Calculated properties

DFT-HSE06 run on Co2 Ge2 Yb1 (No. 139) finished: theoretical band gap = 0.00 eV